{"formula": "Sn₆Cd₂TeSe₇", "sg": "I4/mmm", "xc": "GGA-PBEsol", "formation energy per atom [eV atom⁻¹]": -0.42}